| Formula | Symmetry | System | Method | Remark | q_Bader(O) for one atom 3.6 Å from the defect center [e] |
|---|---|---|---|---|---|
| monoclinic HfO2 | P21/c | Lu on Hf's site next to a vacancy of O, charge -1, on the O site with 4 Hf at 2.14 to 2.25 Å | DFT (r2SCAN) | the vacancy's electrons may be shared out unevenly | -1.37 |